WMoN2 (Pnnm), (100) surface, 9.9 Å film | PBE | density of states N(E) averaged over approximately EF ± 0.2 eV 0.455 states/eV per atom
niobium nitride Nb4N5 (I4/m), (001) facet, t_film = 4.3 Å | PBEsol | density of states N(E) averaged over approximately EF ± 0.2 eV 0.241 states/eV per atom
Ag-Cu-Sn compound Ag2CuSn (Pmn21), (100) facet, t_film = 7.1 Å | PBE | density of states N(E) averaged over approximately EF ± 0.2 eV 0.324 states/eV per atom
Au (gold), (111) facet, t_film = 21.2 Å | PBEsol | density of states N(E) averaged over approximately EF ± 0.2 eV 0.301 states/eV per atom
MnP-type nickel germanide | WC | density of states N(E) averaged over approximately EF ± 0.2 eV 0.300 states/eV per atom
Li-In compound LiIn (Pm-3m), (110) facet, t_film = 9.4 Å | r²SCAN (remark: doubtful) | density of states N(E) averaged over approximately EF ± 0.2 eV 0.252 states/eV per atom
InP (indium(III) phosphide), film, in (110) orientation,, approximately 8 Å thick, with Ga on the outermost In sites | PBEsol | density of states N(E) averaged over approximately EF ± 0.2 eV 0.379 states/eV per atom
vanadium manganese boride VMnB8 (P2/m), (110) facet, t_film = 7.4 Å | PBE (remark: doubtful) | density of states N(E) averaged over approximately EF ± 0.2 eV 0.312 states/eV per atom
chromium nickel telluride CrNiTe2, film, in (11-20) orientation,, thickness ≈ 8 Å | LDA | density of states N(E) averaged over approximately EF ± 0.2 eV 0.781 states/eV per atom | degree of spin polarisation around EF 27.32 % | largest atomic spin magnetic moment 3.527 μ_B
cobalt palladium germanide CoPdGe (P4/nmm) | optB88-vdW | density of states N(E) averaged over approximately EF ± 0.2 eV 1.004 states/eV per atom | degree of spin polarisation around EF -52.20 % | largest atomic spin magnetic moment 0.434 μ_B
CdSe (Fm-3m), (110) surface, 8.0 Å film | PBEsol | density of states N(E) averaged over approximately EF ± 0.2 eV 0.077 states/eV per atom
NbSe2 (P63/mmc), sheet, 1 layer | LDA | density of states N(E) averaged over approximately EF ± 0.2 eV 0.892 states/eV per atom
zirconium molybdenum nitride ZrMoN2 (P-6m2), (11-20) facet, t_film = 9.0 Å | PBE | density of states N(E) averaged over approximately EF ± 0.2 eV 0.673 states/eV per atom
Gd-Pt compound GdPt3 (Pm-3m), (111) facet, t_film = 7.1 Å | r²SCAN | density of states N(E) averaged over approximately EF ± 0.2 eV 0.786 states/eV per atom | degree of spin polarisation around EF 9.25 % | largest atomic spin magnetic moment 7.046 μ_B
NiB (nickel monoboride), film, in (001) orientation,, approximately 9 Å thick, with P on the outermost B sites | revPBE | density of states N(E) averaged over approximately EF ± 0.2 eV 0.314 states/eV per atom
titanium palladium silicide TiPdSi2 (P21/m), (010) facet, t_film = 7.0 Å | LDA | density of states N(E) averaged over approximately EF ± 0.2 eV 0.601 states/eV per atom